Calculated properties

Q: What does PBE0-D3(BJ)//ωB97X-D3(BJ) give for the gas-phase dissociative ionization e⁻ + Ru(CO)4(PMe3) → Ru(CO)4⁺ + PMe3 + 2 e⁻ (remark: not checked against measurements)?
A: The thermodynamic energy threshold E_thr at 0 K is 9.50 eV.

Task: estimate the PBE0-D3(BJ)//ωB97X-D3(BJ) result for the gas-phase reaction e + IrOBr → IrBr + O⁺ + 2e (remark: not checked against measurements).
Answer: thermodynamic energy threshold E_thr at 0 K 18.79 eV

Q: What does CCSD(T)//ωB97X-D3(BJ) give for the gas-phase reaction e + IrF(CO)₂ → Ir(CO)₂ + F⁺ + 2e (remark: not checked against measurements)?
A: The thermodynamic energy threshold E_thr at 0 K is 22.05 eV.

Task: estimate the PBE0-D3(BJ)//ωB97X-D3(BJ) result for dissociative electron attachment to gas-phase CoCl₃ yielding Cl⁻ and CoCl₂ (remark: not checked against measurements).
Answer: thermodynamic energy threshold E_thr at 0 K -1.58 eV

Q: What does ωB97M-V//ωB97X-D3(BJ) give for the gas-phase dissociative electron attachment e⁻ + GeMe3(NCO) → GeMe2(NCO)⁻ + CH3 (remark: not checked against measurements)?
A: The thermodynamic energy threshold E_thr at 0 K is 1.31 eV.

Q: What does PBE0-D3(BJ)//ωB97X-D3(BJ) give for the gas-phase dissociative electron attachment e⁻ + Si(OMe)2(OEt) → Si(OMe)2 + OEt⁻ (remark: not checked against measurements)?
A: The thermodynamic energy threshold E_thr at 0 K is 1.28 eV.

Task: estimate the B2GP-PLYP-D3(BJ)//ωB97X-D3(BJ) result for the ion-pair process e⁻ + Fe(C₄H₆)(CO) → [Fe(C₄H₆)]⁻ + [CO]⁺ + e⁻ (gas phase) (ligand: butadiene) (remark: not checked against measurements; a ground state's spin is unsure).
Answer: thermodynamic energy threshold E_thr at 0 K 15.55 eV

Task: estimate the PBE0-D3(BJ)//ωB97X-D3(BJ) result for the gas-phase dissociative electron attachment e⁻ + c-C4H2F6 → C4H2F5 (SMILES F[C]1CC(F)(F)C1(F)F) + F⁻ (parent molecule: 1,1,2,2,3,3-hexafluorocyclobutane) (remark: not checked against measurements).
Answer: thermodynamic energy threshold E_thr at 0 K 1.66 eV

Task: estimate the PBE0-D3(BJ)//ωB97X-D3(BJ) result for the gas-phase ion-pair formation e⁻ + GeMe3(CF3) → GeMe2(CF3)⁺ + CH3⁻ + e⁻ (remark: not checked against measurements).
Answer: thermodynamic energy threshold E_thr at 0 K 10.66 eV

Q: What does PBE0-D3(BJ)//ωB97X-D3(BJ) give for electron-impact ion-pair formation from gas-phase Ge(CF₃) giving Ge⁺ + CF₃⁻ (remark: not checked against measurements)?
A: The thermodynamic energy threshold E_thr at 0 K is 8.80 eV.

Task: estimate the B2GP-PLYP-D3(BJ)//ωB97X-D3(BJ) result for the reaction Ir(CO)(PF₃)(g) + e⁻ → Ir(CO)⁻(g) + PF₃(g) (remark: not checked against measurements; includes a large, rough spin-orbit shift).
Answer: thermodynamic energy threshold E_thr at 0 K 0.45 eV

Task: estimate the PBE0-D3(BJ)//ωB97X-D3(BJ) result for gas-phase negative ion formation via e⁻ + BF(OH)₂ → B(OH)₂⁻ + F (remark: not checked against measurements).
Answer: thermodynamic energy threshold E_thr at 0 K 6.70 eV